DFT results

1. Ge:Ga (N_Ga = 10^17.5 cm⁻³, T_growth = 720 °C): VASP (PBEsol with hybrid band edges) log10 of the holes per cm³ 17.50, log10 of the solubility per cm³ 20.51, supersaturation -1.12 eV
2. Ge–35% Si alloy with Ga and Sn concentrations of 10^20.12 and 10^20 cm⁻³ respectively, grown at 550 °C and a hydrogen partial pressure of 10^0 bar: our DFT code (r2SCAN) log10 of the holes per cm³ 20.12, supersaturation -0.0347 eV
3. GaSb:Ge (N_Ge = 10^18.1 cm⁻³, T_growth = 520 °C, anion share = 0): our DFT code (r2SCAN) log10 of the holes per cm³ 19.59, acceptor level 0.0103 eV, supersaturation -0.772 eV
4. WSe2:Nb (N_Nb = 10^20.6 cm⁻³, T_growth = 1100 °C, anion share = 0.8): our DFT code (r2SCAN) log10 of the holes per cm³ 20.60, acceptor level 0.0823 eV, supersaturation -0.287 eV
5. WS2, doped with 10^20.52 cm⁻³ Nb, grown at 1100 °C with anion share 0.9: VASP (PBEsol with hybrid band edges) log10 of the holes per cm³ 20.52, supersaturation -0.0342 eV
6. ZnTe:P (5% CdTe, [P] = 10^19.3 cm⁻³, growth temperature 1000 °C, anion share 0.4): VASP (PBEsol) log10 of the holes per cm³ 19.32, log10 of the compensating charge per cm³ 14.3, supersaturation -0.470 eV
7. GaAs with 20% GaSb, doped with 10^18.16 cm⁻³ Be, grown at 400 °C with anion share 0.55: VASP (PBEsol with hybrid band edges) log10 of the holes per cm³ 18.16, acceptor level 0.0182 eV, supersaturation -0.249 eV
8. diamond (C) with 10^20.05 cm⁻³ of boron incorporated during growth at 1700 °C: HSE (25% exact exchange, 33% in cubic BN) defect energies in mass action log10 of the holes per cm³ 18.89, log10 of the solubility per cm³ 19.82, supersaturation 0.175 eV
9. GaAs:Zn (N_Zn = 10^18 cm⁻³, T_growth = 520 °C, anion share = 0.5): VASP (PBEsol) log10 of the holes per cm³ 17.95, log10 of the solubility per cm³ 20.31, supersaturation -0.717 eV
10. CdTe:Na (N_Na = 10^17 cm⁻³, T_growth = 700 °C, anion share = 0.1): VASP (PBEsol) log10 of the holes per cm³ 14.61, acceptor level 0.0498 eV, log10 of the compensating charge per cm³ 17, supersaturation -0.642 eV
11. Si, doped with 10^20 cm⁻³ Ga, grown at 500 °C: our DFT code (r2SCAN) log10 of the holes per cm³ 20.00, supersaturation 0.312 eV
12. 4H polytype of SiC containing 10^18.3 Al dopant atoms/cm³ after growth at 2200 °C in a 10^−1 bar hydrogen ambient with anion share 1: our DFT code (r2SCAN) (remark: hydrogen from H2 or its compound with the anion, whichever gives it the lower chemical potential) log10 of the holes per cm³ 17.67, acceptor level 0.160 eV, supersaturation -1.84 eV
13. GaAs, doped with 10^19.2 cm⁻³ Be, grown at 950 °C with anion share 0.8: our DFT code (r2SCAN) log10 of the holes per cm³ 19.20, log10 of the compensating charge per cm³ 15.95, log10 of the solubility per cm³ 20.55, supersaturation -0.731 eV
14. silicon containing 10^19.1 boron atoms per cm³, grown in a 10^−2.5 bar hydrogen atmosphere at 1150 °C and then heat-treated at 400 °C: our DFT code (r2SCAN) log10 of the holes per cm³ 19.10, log10 of the solubility per cm³ 20.08, supersaturation -0.360 eV
15. MoTe2, doped with 10^20.7 cm⁻³ Nb, grown at 800 °C with anion share 0.7 and 10^−3.5 bar of hydrogen, annealed at 425 °C: VASP (PBEsol) log10 of the holes per cm³ 20.70, acceptor level 0.0592 eV, log10 of the solubility per cm³ 21.20, supersaturation -0.242 eV
16. GaP doped to 10^16.4 cm⁻³ with beryllium, grown at 480 °C in 10^−3.5 bar of hydrogen with the anion chemical potential a fraction 0.8 of the way from the anion-poor to the anion-rich limit, and subsequently annealed at 350 °C: VASP (PBEsol) log10 of the holes per cm³ 16.39, supersaturation -0.647 eV
17. CuBr:Li (10% CuI, [Li] = 10^16.5 cm⁻³, growth temperature 240 °C, anion share 1): VASP (PBEsol with hybrid band edges) log10 of the holes per cm³ 16.40, acceptor level 0.229 eV, log10 of the compensating charge per cm³ 18.98, supersaturation -0.552 eV
18. CuI:Se (20% CuBr, [Se] = 10^16.35 cm⁻³, growth temperature 225 °C, anion share 0.74): VASP (PBEsol with hybrid band edges) log10 of the holes per cm³ 18.43, acceptor level 0.433 eV, log10 of the compensating charge per cm³ 17.27, log10 of the solubility per cm³ 17.48, supersaturation -0.0560 eV
19. InAs:Zn (47% GaAs, [Zn] = 10^19.15 cm⁻³, growth temperature 900 °C, anion share 0.7): VASP (PBEsol with hybrid band edges) log10 of the holes per cm³ 19.15, acceptor level 0.0190 eV, log10 of the compensating charge per cm³ 17.19, supersaturation -0.494 eV
20. MoS2:Nb (N_Nb = 10^20.67 cm⁻³, T_growth = 1100 °C, anion share = 0.95): VASP (PBEsol with hybrid band edges) log10 of the holes per cm³ 20.67, supersaturation 0.108 eV
21. CuI:O (N_O = 10^16 cm⁻³, T_growth = 350 °C, anion share = 0.7): VASP (PBEsol with hybrid band edges) log10 of the holes per cm³ 19.07, acceptor level 0.391 eV, log10 of the compensating charge per cm³ 18.17, log10 of the solubility per cm³ 19.52, supersaturation -0.557 eV
22. ZnTe:P (N_P = 10^17.65 cm⁻³, T_growth = 750 °C, anion share = 0.6): VASP (PBEsol with hybrid band edges) log10 of the holes per cm³ 17.56, acceptor level 0.0447 eV, log10 of the compensating charge per cm³ 13.21, supersaturation -0.309 eV
23. GaSb doped to 10^19.26 cm⁻³ with zinc, grown at 415 °C in 10^−4 bar of hydrogen with the anion chemical potential a fraction 0.55 of the way from the anion-poor to the anion-rich limit, and subsequently annealed at 350 °C: HSE (33% exact exchange) defect energies in mass action log10 of the holes per cm³ 19.26, log10 of the solubility per cm³ 20.29, supersaturation -0.412 eV
24. InAs–GaAs alloy (47% GaAs) doped with Zn to 10^18.5 cm⁻³, grown at 600 °C, anion share 0.6 and a hydrogen partial pressure of 10^−1 bar, with a post-growth anneal at 400 °C: VASP (PBEsol with hybrid band edges) log10 of the holes per cm³ 18.50, log10 of the compensating charge per cm³ 15.01, supersaturation -0.372 eV
25. CdTe:Cu (N_Cu = 10^18.7 cm⁻³, T_growth = 700 °C, anion share = 1): HSE (33% exact exchange) defect energies in mass action log10 of the holes per cm³ 18.12, log10 of the compensating charge per cm³ 16.37, supersaturation -0.359 eV
26. SnSe:Na (N_Na = 10^18.68 cm⁻³, T_growth = 350 °C, anion share = 1): VASP (PBEsol with hybrid band edges) log10 of the holes per cm³ 18.71, log10 of the compensating charge per cm³ 12.13, supersaturation -0.240 eV
27. GaSb–GaAs alloy (25% GaAs) doped with Zn to 10^19.35 cm⁻³, grown at 400 °C, anion share 0.5 and a hydrogen partial pressure of 10^−4 bar, with a post-growth anneal at 350 °C: our DFT code (r2SCAN) log10 of the holes per cm³ 19.35, log10 of the solubility per cm³ 20.45, supersaturation -0.451 eV
28. ZnTe:P (N_P = 10^19 cm⁻³, T_growth = 800 °C, anion share = 0.35): our DFT code (r2SCAN) log10 of the holes per cm³ 19.00, acceptor level 0.0447 eV, supersaturation -0.483 eV
29. Zn- and S-doped GaAs (N_Zn = 10^20.7 cm⁻³, N_S = 10^17.3 cm⁻³, T_growth = 1000 °C, anion share = 0.5): our DFT code (r2SCAN) log10 of the holes per cm³ 20.70, log10 of the solubility per cm³ 20.75
30. GaP–AlP alloy (25% AlP) with carbon doping of 10^18.2 cm⁻³, grown at 1000 °C (anion share 0, hydrogen pressure 10^−1.5 bar) and post-annealed at 375 °C: VASP (PBEsol) log10 of the holes per cm³ 18.08, acceptor level 0.0497 eV, supersaturation 0.327 eV
31. GaP:Be (N_Be = 10^17 cm⁻³, T_growth = 900 °C, anion share = 0): VASP (PBEsol) log10 of the holes per cm³ 16.98, acceptor level 0.0392 eV, supersaturation -1.11 eV
32. Na- and Sb-doped SnS (N_Na = 10^19.6 cm⁻³, N_Sb = 10^20.3 cm⁻³, T_growth = 700 °C, anion share = 0.8): our DFT code (r2SCAN) log10 of the holes per cm³ 20.27, acceptor level 0.00141 eV, log10 of the solubility per cm³ 20.87, supersaturation 0.0123 eV